Calculated properties

DFT-HSE06 gives Au₅Hf₃ [P4/mmm, tetragonal] a mean density of states in a window of roughly ±0.2 eV centred on E_F of 0.356 states/eV per atom.
r²SCAN+SOC predicts that BiCa [P6₃/mmc, hexagonal] has a mean density of states in a window of roughly ±0.2 eV centred on E_F of 0.311 states/eV per atom and a mean magnitude of the group velocity on the Fermi surface of 7.687 10⁵ m/s.
DFT-HSE06 predicts that the Al₃Pd₂IrY₃(101̄0) surface [P6̄2m, hexagonal] (film thickness 6.0 Å) has a mean density of states in a window of roughly ±0.2 eV centred on E_F of 0.426 states/eV per atom.
DFT-HSE06 predicts that a thin (010)-oriented layer of RuNb₃ (approximately 9 Å thick, {110} in cubic notation, with vanadium replacing the outermost niobium) (remark: doubtful) has a mean density of states in a window of roughly ±0.2 eV centred on E_F of 0.739 states/eV per atom.
DFT (LDA) gives the (101) surface of AgSn4 [P4/nbm] (8.8 Å film) (remark: doubtful) a mean density of states in a window of roughly ±0.2 eV centred on E_F of 0.386 states/eV per atom.
SOGGA predicts that the Al₅CuRh₆(010) surface [Cmmm, orthorhombic] (film thickness 6.3 Å) has a mean density of states in a window of roughly ±0.2 eV centred on E_F of 0.614 states/eV per atom.
r²SCAN+rVV10 gives the FeHf₄Si(101) surface [P4/mcc, tetragonal] (film thickness 6.1 Å) a mean density of states in a window of roughly ±0.2 eV centred on E_F of 1.022 states/eV per atom.
r²SCAN+rVV10 gives Ir2Pt [Cmcm] a mean density of states in a window of roughly ±0.2 eV centred on E_F of 1.106 states/eV per atom.